First-principles data

PdAuSnSb (space group P3m1), (11-20) surface, 6.3 Å film by r2SCAN => DOS near E_F (about ±0.2 eV) 0.609 states/eV per atom
tetragonal Ru3Pt2CuAl2 (space group P4/mmm) by r2SCAN => volume per atom 14 Å3/atom
tetragonal Ti4O5 (space group I4/m), W(Ti), 1/16 substitution by PBEsol => DOS near E_F (about ±0.4 eV) 0.442 states/eV per atom
CrMn2Si (space group P4/mmm) by MACE-MPA-0 (machine-learned potential) => elastic modulus C44 124.2 GPa, Poisson's ratio ν_H in the Hill approximation 0.255, isotropic aggregate V_P 6.504 km/s, polycrystalline transverse sound velocity 3.731 km/s, elastic-constant Debye temperature T_D 555.0 K